## Mg at the symmetric Σ9 (221)[1-10] tilt GB in Mo (bcc), 1.12 at/nm² of solute
DFT-PBEsol results
remark: the same calculation in r2SCAN missed its lab check
impurity segregation energy at its preferred segregation site, relative to its preferred site in bulk molybdenum (negative if bound): -0.87 eV

## H diffusion along the coincidence interface of Mo(110) with N-terminated wurtzite AlN(000-1), matched at 6:5 surface cells, rotated by 19.5°, AlN strained by 1.4% and -0.6%
DFT-PBEsol results
remark: the same calculation in r2SCAN missed its lab check; an idealized interface
segregation energy referenced to the solute's lowest-energy site in bulk Mo (negative values favor segregation): -0.54 eV